Compound	Symmetry	System	Theory	Remark	Result
gas-phase reaction Co(CO)3(NO) → Co(CO)3 + NO	-	-	a collision-limit estimate on ωB97M(2)//PBE0-D3(BJ)	not checked against measurements; the functionals disagree widely; far from the other functionals	upper-bound log10 k(p→∞) at 200 °C, with k in s⁻¹ -16.7; upper-bound log10 k(p→∞) at 300 °C, with k in s⁻¹ -10.5; upper-bound log10 k(p→∞) at 400 °C, with k in s⁻¹ -6.1
RuCl₄ on the Ru/Si-terminated CsCl-type RuSi(110) surface	-	-	rev-vdW-DF2	-	change in zero-point vibrational energy (ZPVE) upon adsorption 0.04 eV; Bader net charge Q$_{ads}$ -1.38 e; ΔΦ$_{ads}$ at an area of 0.97 nm² per adsorbate 0.33 eV; wavenumber of the stiffest harmonic adsorbate mode 302 cm^-1
N$_{2}$H$_{4}$ on an initially clean (010) face of NiSi, orthorhombic Pnma cell, shortest axis b	-	adsorbed as the whole molecule, 0.89 per square nanometre	r²SCAN+rVV10	the thin slab distorts; the surface is metastable, as it has a lower form; at best metastable, as a reacted form is lower in r2SCAN+rVV10	surface deformation energy 0.05 eV; distortion energy of the adsorbate, E$_{dist}$,ads 0.14 eV; adsorbate-surface interaction energy E$_{int}$ at the adsorbed geometry -1.80 eV; ΔE$_{c}$,nl on adsorption (nonlocal dispersion term) -0.24 eV; adsorption-induced change in zero-point energy 0.07 eV; maximum adsorbate vibrational wavenumber (harmonic approximation) 3444 cm^-1
pristine W(110)	-	inhibitor layer of phenol (bound by phenol → C6H5O* + ½ H2), simulation cell cross-section 1.48 nm²	r²SCAN+rVV10	this method missed its lab check on layers' densities and losses	saturated surface coverage, with filling stopped when sites run out or the energy gain per further molecule is more than 2.0 eV below that of the first 2.7 molecules per nm²
hydroxylated (101) face of α-cristobalite SiO$_{2}$ with 4.9 OH nm⁻² present as single silanols	-	band of the O-H stretch of OH bonded to Mo (one mode per cell) at the reacting site after the step O-MoCl4* + H2O + H2O → O-MoCl3(OH)* + HCl + H2O (earlier: MoCl5 binds at O-H and loses Cl as HCl), supercell cross-section 1.6 nm²	r²SCAN+rVV10	not checked against measurements; the product may have lower forms	integrated IR absorption intensity per cell, polarised along the surface normal 9.4 km/mol
an extra In atom in silicon-rich hydrogenated amorphous silicon nitride (SiN:H) with 13% H	-	mean over cells' lowest sites	r²SCAN+rVV10 on r²SCAN geometries	not checked against measurements; the glass is a bond-switching model; a charge between them is left out, as it didn't stay on the guest; inside a band	trap level E$_{t}$ − E$_{v}$ (3+/1+) -0.38 eV
polar orthorhombic ZrO$_{2}$ (space group 29) with a cation-site Ce fraction of 12.5%	-	(111) film, biaxial strain ε = 0%, one quasi-random cation arrangement in a Zr$_{28}$Ce$_{4}$O$_{64}$ cell	r²SCAN+rVV10	-	mean atomic charge of Ce from Bader analysis 2.41 e; mean atomic charge of Zr from Bader analysis 2.69 e; mean atomic charge of O from Bader analysis -1.33 e
amorphous TiO2 with 4.1 OH per nm²	-	MoO2Cl2 adsorbed on a full inhibitor layer of 3-hexyne (bound by hexyne + H* → C6H11*; 2.7 per nm²), less one molecule per cell,, 1.46 nm² cell	r²SCAN+rVV10	one patch of a glass that a learned potential made	closest approach of the molecule's Mo to any surface O atom 2.18 Å; closest approach of the molecule's O to any surface Ti atom 2.07 Å; vertical distance of the precursor's Mo above the undisturbed layer's highest heavy atom -1.6 Å; Bader charge of the adsorbate -0.10 e
gaseous CH2FCH2	-	name: 2-fluoroethyl radical	binary-encounter-Bethe (BEB) theory on Hartree-Fock orbitals with an ωB97M-V threshold	not checked against measurements	total electron-impact ionization cross section Q$_{ion}$(70 eV) 5.72 Å²; total electron-impact ionization cross section Q$_{ion}$(100 eV) 5.82 Å²; total electron-impact ionization cross section Q$_{ion}$(200 eV) 4.92 Å²; total electron-impact ionization cross section Q$_{ion}$(500 eV) 3.03 Å²; total electron-impact ionization cross section Q$_{ion}$(1000 eV) 1.88 Å²
Mo-doped SnO$_{2}$ (P42/mnm, 3.12% of Sn sites substituted, 8.6×10²⁰ cm⁻³)	-	periodically repeated neutral dopants, lattice constants fixed at the undoped r2SCAN values	r²SCAN	not checked against measurements; dopant states pin the Fermi level, so the carrier count is an estimate	change in the Fermi level's height above the CBM on including SOC (rigid bands of the undoped host filled with as many electrons) 0.000 eV
Ga$_{2}$O$_{3}$	C2/m	slip by [001] on (100), 1.82 Å separation of the atomic planes across the slip cut, lattice constants a > c > b	LDA on r²SCAN geometries	not checked against measurements	unstable stacking-fault energy, relaxed only along the normal 1639 mJ/m²
amorphous In-Ga-Zn oxide (In:Ga:Zn = 2:2:1)	-	Ga atom (bonded to 5 O; 2.91 Å from the defect) at interstitial H (charge -1; as a hydroxyl; nearest metals Ga at 2.4 Å, Zn at 2.6 Å, Zn at 2.6 Å, In at 2.8 Å and Ga at 2.9 Å)	r²SCAN	such values missed their lab check; a learned potential made the glass; it may ionize in a larger cell; metals trap two of the electrons, and in HSE06 such forms are almost never as stable as charge +1	NQCC C_Q for Ga-71 -9.8 MHz; quadrupolar asymmetry 0.48
aqueous Sn(OH)$_{3}$-OSn(OH)$_{3}$ + HF$_{2}$⁻ reaction (Sn–O cleavage, SnO$_{2}$ cluster model)	-	1 further explicit water, etchant at 1 mol/L, a path on which the metal first binds the new group	r²SCAN-D4/SMD//B3LYP-D4	this method missed its lab check; includes the metal's uptake of water; the metal may hold too few waters; with so few waters the separated reactants lie too high, so the etchant seems too reactive; forms with a further bridge, which can be much lower, were left out	Gibbs free energy of the third intermediate (bond intact, new non-water ligand on the metal) relative to the separated reactants at 25 °C -131.1 kJ mol⁻¹; ΔG(isolated reactants → Sn–O cleavage TS4) at 25 °C -85.0 kJ mol⁻¹; Gibbs free energy of the product complex relative to the separated reactants at 25 °C -88.4 kJ mol⁻¹
amorphous InGaZnO4	-	O atom (bonded to 1 In and 2 Ga; 2.80 Å from the defect) at an O vacancy (charge 0; the missing O was bonded to 1 In, 1 Ga and 1 Zn; nearest metals Ga at 1.8 Å, In at 2.1 Å, Zn at 2.4 Å, Ga at 2.8 Å and Ga at 3.2 Å)	HSE06 on r²SCAN geometries	such values missed their lab check; a learned potential made the glass; it may ionize in a larger cell	¹⁷O quadrupole coupling constant (C_Q) 6.09 MHz
gas-phase ion-pair formation e⁻ + MoO2Cl(OEt) → MoO2Cl⁻ + OEt⁺ (rearranged) + e⁻	-	-	CCSD(T)//ωB97X-D3(BJ)	not checked against measurements; some of this molecule's thresholds have a large triples correction; a ground state's spin is unsure	thermochemical threshold at 0 K 8.19 eV
gaseous RuO2(OH)2	-	name: dihydroxodioxoruthenium	B2GP-PLYP-D3(BJ)//ωB97X-D3(BJ)	not checked against measurements	E(neutral) − E(anion) with both at the neutral equilibrium geometry 1.49 eV; electron affinity E(optimized neutral) − E(optimized anion) 2.18 eV; anion VDE 2.08 eV